With DFT-PBEsol, we obtain for a neutral Br vacancy in Cs3BrI2 (Cmmm) (24-atom cell, from the pure elements) an E_form of 4.12 eV.
Calculations on the (11-20) surface plane of TiCu (P-6m2) (4.1 Å film) with DFT-PBE yield a DOS within ~0.2 eV of EF of 1.353 states/eV per atom.
With DFT-r2SCAN, we obtain for neutral antisite Hf on the Ti sublattice (Hf_Ti) in HfTiN (Pmn21) (24-atom cell, from the pure elements) (remark: doubtful: it includes the strain energy of another functional's geometry) an E_form of 0.03 eV.
With DFT (LDA), we obtain for α-TiO (C2/m) a DOS within ~0.2 eV of EF of 0.408 states/eV per atom.
With DFT-PBEsol, we obtain for the (001) surface plane of W2MoSi6 (Fmmm) (20.4 Å film) a surface energy of 2.56 J/m2.
With DFT (LDA), we obtain for a film, in (100) orientation, of ZrO2 (about 9 Å thick, with Hf for the outermost Zr) an ionization energy of 5.57 eV.
With DFT-r2SCAN, we obtain for B on the C site (B_C) (site 1 of 3) in Nb4RuAlC2 (P-3m1) (8.33% B) a unit-cell edge length a of 3.092 Å, a length of lattice vector c of 27.46 Å, a mean dopant–neighbour distance over the 6 closest atoms of 2.224 Å and a change in cell volume per atom of 0.298 %.
With DFT-PBEsol, we obtain for a free-standing 2D crystal of HfSn2S5Se a unit-cell edge length a of 3.649 Å, a cell length b of 19.09 Å, a mean distance to the closest neighbouring atom of 2.565 Å, a thickness t measured between outermost atomic centres of 3.119 Å and an avg. distance from S to its 3 NNs of 2.564 Å.
With DFT-r2SCAN, we obtain for the (010) surface plane of In4AlAs5 (Cm) (8.6 Å film) a calculated E_gap of 1.28 eV.
Calculations on In on the Pt site (In_Pt) (next to 6 Se) in Pt3S2Se4 (P-3m1) (1 in 12) with PBE+D3(BJ) yield an energy of substitution of 0.08 eV.
With DFT-PBEsol, we obtain for the (11-20) surface plane of NaSnS2 (R-3m) (5.8 Å film) a DOS within ~0.2 eV of EF of 0.320 states/eV per atom.
Calculations on Mn on the Ta site (Mn_Ta) in TaSiAs (P4/nmm) (1 in 8) with DFT (LDA) (remark: doubtful: it includes the strain energy of another functional's geometry) yield an energy of substitution of 1.97 eV.
With DFT-r2SCAN, we obtain for a free-standing 2D crystal of In2Ga2Te3Se an alloy formation energy referenced to the corresponding InGaSe2 and InGaTe2 sheets of -4.746 meV/atom.
With DFT-PBEsol, we obtain for the (11-20) surface of GeSiCSn (P3m1) (3.7 Å film) an electron affinity χ of 4.09 eV.
Calculations on neutral antisite Se on the Pt sublattice (Se_Pt) in SnPtS2Se2 (P3m1) (24-atom cell, from the pure elements) with vdW-DF-cx (remark: doubtful: it includes the strain energy of another functional's geometry) yield an E_form of 1.57 eV.
With DFT-PBEsol, we obtain for the (010) surface plane of LiAgCo2O4 (C2/m) (7.1 Å film) a surface energy of 1.51 J/m2.
Calculations on the (11-20) surface plane of ScGaN2 (P3m1) (5.0 Å film) with HSE03 yield a calculated direct band gap of 2.375 eV.
Calculations on the (100) surface of NbV (Cmmm) (8.0 Å film) with MACE-MPA-0 (machine-learned potential) yield a surface energy of 2.26 J/m2.
With DFT-PBEsol, we obtain for the (010) surface plane of Hf2Zr3N5 (Immm) (4.5 Å film) a mean distance to the closest neighbouring atom of 2.201 Å, a geometric slab thickness excluding atomic radii of 2.496 Å and a min. internuclear distance of 2.145 Å.
Calculations on ZnVF5 (C2/c) with DFT-PBEsol yield a volume of 12.5 Å3/atom.
With r2SCAN+D4, we obtain for a sheet of Al2SeS (P63mc) (3 layers) (remark: doubtful) an electron effective mass m* of 0.52 m_0.
With DFT (LDA), we obtain for W3GeSi5 (Cm) a DOS within ~0.4 eV of EF of 0.160 states/eV per atom.
Calculations on the (010) surface of HfVSi4 (Amm2) (3.6 Å film) with DFT-PBE yield an electron work function of 4.53 eV.
With DFT-PBE, we obtain for the (010) surface plane of Ni2GeSi (Pmc21) (16.9 Å film) an electron work function of 4.41 eV.
With DFT-PBEsol, we obtain for LiAgTaNbO6 (R3) (remark: doubtful) an electron effective mass m* of 1.50 m_0.
Calculations on the (001) surface plane of LiAg (I41/amd) (6.0 Å film) with DFT-PBE yield an electron work function of 3.28 eV.
With MACE-MPA-0 (machine-learned potential), we obtain for In2AlGaP3As (Cm) a volume of 24.3 Å3/atom.
Calculations on AlB3Sb2As2 (Pm) with DFT-PBEsol yield a formation energy from the elements of 0.31 eV atom⁻¹.
With HSE06@PBE, we obtain for a free-standing 2D crystal of PbSnO2 (Pmma) (2 layers) an ionization energy of 4.72 eV.
With PET-OMat-S (machine-learned potential), we obtain for a neutral Cs vacancy in CsNiCl3 (P63/mmc) (30-atom cell, from the pure elements) an E_form of 3.85 eV.
With DFT (LDA), we obtain for the (101) surface plane of ZrSiSe (P4/nmm) (13.2 Å film) (remark: doubtful: it includes the strain energy of another functional's geometry) a surface energy of 1.74 J/m2.
Calculations on a neutral Zn vacancy (site 2 of 3) in 6H-ZnS (P63mc) (36-atom cell) with PBE+D4 (remark: doubtful) yield a total spin moment ms of the cell of 0.126 Bohr magnetons and a maximum local spin moment of 0.037 Bohr magnetons.